Within r2SCAN with HSE06 band edges, a Mn_Hf center in o-HfO2 (space group Pca21) (remark: further charges may be stable) is found to have an ε(+1/0) − E_v of 0.81 eV, an E_c − ε(+1/0) of 5.28 eV, an ε(0/-1) − E_v of 2.29 eV, an E_c − ε(0/-1) of 3.79 eV, an ε(-1/-2) − E_v of 3.12 eV and an E_c − ε(-1/-2) of 2.96 eV. Within r2SCAN+rVV10, AuBi2Y6 (space group P-62m) is found to have a principal EFG component V_zz at the Au site of 13.9 ×10²¹ V/m², an EFG asymmetry (Au) of 0.00, an Au quadrupolar coupling magnitude of 184 MHz and a position of the highest-frequency peak in the gold NQR spectrum of 92.0 MHz.